First-principles data

the aqueous cleavage of the Ge-H bond of GeH3-H by HF2⁻, 3 further explicit waters, etchant at 1 mol/L, direct path with no adduct; B3LYP-D4/C-PCM (remark: this method missed its lab check; ωB97M-V's barriers for Ge and SiGe are far above those from measured etch rates); Gibbs energy change at 25 °C on going from the structure at the foot of the ωB97M-V barrier to the one at its top: 133.1 kJ/mol